Computed values

Crystal	Case	Theory	Remark	log10 of the rate constant of the forward reaction in s⁻¹ at 200 °C	log10 of the rate constant of the forward reaction in s⁻¹ at 300 °C	log10 of the rate constant of the forward reaction in s⁻¹ at 400 °C	log10(s_r) at 300 °C, with s_r the reactive sticking coefficient without blocking by the layer
reaction MoO2(acac)2* → MoO2(acac)* + acac* on Mo(110) precovered with 5.7 CH3 per nm²	1.75 nm² cell, acac: acetylacetonate	harmonic transition-state theory on rev-vdW-DF2	this method missed its lab check on clean surfaces' barriers; only an estimate, as no saddle converged; may be too fast, as any rise to the separated fragments isn't counted	-4.1	-1.0	1.2	0.0
reaction Rh(Me-amd)(CO)2* → Rh(CO)2* + Me-amd* on Rh(111) precovered with 1.9 Me-amd per nm²	1.57 nm² cell, Me-amd: N,N'-dimethylacetamidinate	harmonic transition-state theory on optB88-vdW//rev-vdW-DF2	the same calculation in rev-vdW-DF2 missed its lab check on clean surfaces' barriers; the saddle has no imaginary mode on a rigid slab; the saddle is mainly another motion than the bond's breaking; may be too fast, as any rise to the separated fragments isn't counted	12.1	12.2	12.3	0.0